DFT results

Crystal & Case & Functional & Remark & E$_{TS}$ relative to the separated reactants [eV] & E$_a$ from the adsorbed state [eV] \\
\hline
W(110) (clean surface) & reaction [C4H10N]* + HfCp(NMe2)3 → NMe2* + [C4H10N]Hf(C5H5)(NMe2)2 (HfCp(NMe2)3 = (cyclopentadienyl)tris(dimethylamido)hafnium) at a full inhibitor layer of butylamine (bound by BuNH2 → C4H10N* + ½ H2; 6.1 per nm²), less one molecule per cell,, 1.48 nm² supercell & r2SCAN+rVV10 & not checked against measurements; from a constrained structure, not a true saddle & 7.10 & 7.84 \\